An O atom (bonded to 3 In and 1 Zn; 3.44 Å from the defect) at an O vacancy holding one H (charge +1; as H on metal; the missing O was bonded to 1 In, 1 Ga and 1 Zn; nearest metals Ga at 2.0 Å, Zn at 2.0 Å, In at 2.5 Å, Zn at 3.2 Å and In at 3.4 Å) in InGaZnO4 in the amorphous phase was studied in HSE06 on r2SCAN geometries (remark: such values missed their lab check; a learned potential made the glass), where its quadrupole coupling C_Q of ¹⁷O equals 4.52 MHz.